DFT results

DD-RSH-CAM run on rutile GeO2, Au(Ge) (remark: this charge state isn't settled) finished: closest gold–oxygen distance, charge state +1 = 1.94 Å, Au displacement from the ideal lattice site, charge state +1 = 0.00 Å, closest gold–oxygen distance, charge state 0 = 1.95 Å, Au displacement from the ideal lattice site, charge state 0 = 0.00 Å, closest gold–oxygen distance, charge state -1 = 2.07 Å, Au displacement from the ideal lattice site, charge state -1 = 0.00 Å